NbSi2 in P6222, silicon monovacancy (VSi) | r²SCAN + transition-state theory with r²SCAN vibrations (remark: this method missed its lab check on diffusion in compounds) | log10 D_defect (cm²/s) at 300 °C, in-plane (⊥ c): -6.8
TiSi2 in Fddd, titanium interstitial (Ti_i), a < b < c | PBEsol + transition-state theory with r²SCAN vibrations (remark: the same calculation in r2SCAN missed its lab check on diffusion in compounds) | lg D of the migrating defect in the [001] direction (c axis), D in cm² s⁻¹, 300 °C: -10.0